{"compound": "ordered Sn0.125Si0.375Ge0.5", "space_group": "P-43m", "system": "(001) in-plane biaxial strain of -2%", "method": "MACE-MPA-0 (machine-learned potential)", "E_strain [meV per atom]": 5.676, "direction-averaged in-plane stress σip (positive for tension) [GPa]": -1.959}
{"compound": "Mo3Sb7", "space_group": "Im-3m", "system": "+0.5% [111] uniaxial strain", "method": "PET-OMAD-S (machine-learned potential)", "E_strain [meV per atom]": 0.285, "uniaxial stress σ (positive in tension) [GPa]": 0.852}
{"compound": "LuSc2N3", "space_group": "Immm", "system": "+0.8% [001] uniaxial strain", "method": "DFT-PBE", "E_strain [meV per atom]": 0.802, "uniaxial stress σ (positive in tension) [GPa]": 2.817}
{"compound": "Si4GeSn3", "space_group": "P2", "system": "-3% biaxial strain in the (001) plane", "method": "MACE-MPA-0 (machine-learned potential)", "E_strain [meV per atom]": 11.27, "direction-averaged in-plane stress σip (positive for tension) [GPa]": -2.290}
{"compound": "ordered Ta0.25Nb0.75As0.5P0.5", "space_group": "Cm", "system": "-0.8% [100] uniaxial strain", "method": "PET-OMat-S (machine-learned potential)", "E_strain [meV per atom]": 0.651, "uniaxial stress σ (positive in tension) [GPa]": -1.540}
{"compound": "Sn3STe2", "space_group": "P-3m1", "system": "+1% [0001] uniaxial strain", "method": "DFT-PBE", "E_strain [meV per atom]": 0.392, "uniaxial stress σ (positive in tension) [GPa]": 0.441}
{"compound": "ScTaO4", "space_group": "P-1", "system": "+0.5% uniaxial strain along [100]", "method": "DFT-PBEsol", "E_strain [meV per atom]": 0.101, "uniaxial stress σ (positive in tension) [GPa]": 1.121}
{"compound": "NbSb2", "space_group": "C2/m", "system": "(010) in-plane biaxial strain of +0.8%", "method": "MACE-MPA-0 (machine-learned potential)", "E_strain [meV per atom]": 1.631, "direction-averaged in-plane stress σip (positive for tension) [GPa]": 1.443}
{"compound": "ZrTa2C3", "space_group": "P-3m1", "system": "+2.4% biaxial strain in the (0001) plane", "method": "PET-OMat-S (machine-learned potential)", "E_strain [meV per atom]": 21.78, "direction-averaged in-plane stress σip (positive for tension) [GPa]": 12.02}
{"compound": "LaRuSi", "space_group": "P4/nmm", "system": "-3% biaxial strain in the (001) plane", "method": "SevenNet-0 (machine-learned potential)", "E_strain [meV per atom]": 16.37, "direction-averaged in-plane stress σip (positive for tension) [GPa]": -4.055}
{"compound": "ordered PbS0.5Se0.5", "space_group": "P4/nmm", "system": "-2.4% [001] uniaxial strain, lateral dimensions fixed", "method": "DFT-PBEsol", "remark": "doubtful", "E_strain [meV per atom]": 7.945}
{"compound": "ordered AgCl0.8Br0.2", "space_group": "C2/m", "system": "(001) in-plane biaxial strain of +3%", "method": "DFT-PBEsol", "E_strain [meV per atom]": 4.468, "direction-averaged in-plane stress σip (positive for tension) [GPa]": 1.181}
{"compound": "AlGa2N3", "space_group": "Cmc21", "system": "+2.4% uniaxial strain along [010]", "method": "PET-OMat-S+D3(BJ) (machine-learned potential)", "E_strain [meV per atom]": 5.963, "uniaxial stress σ (positive in tension) [GPa]": 7.149}
{"compound": "eskolaite (Cr2O3)", "system": "+2% equibiaxial strain in (10-10), other strain components zero", "method": "rigid-ion Morse (force field)", "E_strain [meV per atom]": 12.64, "direction-averaged in-plane stress σip (positive for tension) [GPa]": 9.882}
{"compound": "Hf2P", "space_group": "P-62m", "system": "(0001) in-plane biaxial strain of -3%", "method": "MACE-MPA-0 (machine-learned potential)", "E_strain [meV per atom]": 30.08, "direction-averaged in-plane stress σip (positive for tension) [GPa]": -9.474}
{"compound": "ordered Ga0.5In0.5N", "space_group": "R-3m", "system": "(0001) in-plane biaxial strain of -2.4%", "method": "PET-MAD-S 1.6 (machine-learned potential)", "E_strain [meV per atom]": 20.87, "direction-averaged in-plane stress σip (positive for tension) [GPa]": -13.21}
{"compound": "cubic CsPbBr3", "space_group": "Pm-3m", "system": "-1.6% [111] uniaxial strain", "method": "DFT-PBEsol", "E_strain [meV per atom]": 0.410, "uniaxial stress σ (positive in tension) [GPa]": -0.182}
{"compound": "chlorargyrite (AgCl)", "system": "+3% [001] uniaxial strain", "method": "GFN1-xTB (tight binding)", "E_strain [meV per atom]": 4.439, "uniaxial stress σ (positive in tension) [GPa]": 2.110}
{"compound": "ordered WS0.5Se1.5", "space_group": "C2/m", "system": "(100) in-plane biaxial strain of +2%", "method": "PBE+D3(BJ)", "E_strain [meV per atom]": 11.06, "direction-averaged in-plane stress σip (positive for tension) [GPa]": 4.626}
{"compound": "ferroelectric LiTaO3", "system": "+2.4% equibiaxial strain in (11-20), other strain components zero", "method": "PET-OMAD-S (machine-learned potential)", "E_strain [meV per atom]": 11.52, "direction-averaged in-plane stress σip (positive for tension) [GPa]": 6.859}
{"compound": "ScHfMo2Ga2", "space_group": "Amm2", "system": "+3% [010] uniaxial strain", "method": "DFT-PBEsol", "E_strain [meV per atom]": 7.248, "uniaxial stress σ (positive in tension) [GPa]": 4.636}
{"compound": "SnGeTe2", "space_group": "P4/mmm", "system": "+2% biaxial strain in the (001) plane", "method": "DFT-PBE", "E_strain [meV per atom]": 8.537, "direction-averaged in-plane stress σip (positive for tension) [GPa]": 2.280}
{"compound": "alpha-BiB3O6", "space_group": "C2", "system": "-2.4% uniaxial strain along [001]", "method": "DFT-PBE", "remark": "doubtful: it relaxed to a cell whose proportions differ from the given one's by over 8%", "E_strain [meV per atom]": 2.404, "uniaxial stress σ (positive in tension) [GPa]": -2.649}
{"compound": "InAl3AsBi3", "space_group": "Cm", "system": "(001) in-plane biaxial strain of -2.4%", "method": "DFT-PBEsol", "E_strain [meV per atom]": 8.575, "direction-averaged in-plane stress σip (positive for tension) [GPa]": -1.836}